Task: estimate the MACE-MPA-0 (machine-learned potential) result for WMo2CrN4 [P-3m1].
Answer: volume 9.7 A^3/atom

Q: What does PBEsol give for RuNiAl2 [P21]?
A: The volume is 13.0 A^3/atom.

Q: What does r2SCAN give for Sn2GeSi [P-4m2]?
A: The volume is 27.9 A^3/atom.

Task: estimate the PET-OMat-S (machine-learned potential) result for MnFe3Pd2Pt2 [P4mm] (-3.6% [001] uniaxial strain).
Answer: volume 14.1 A^3/atom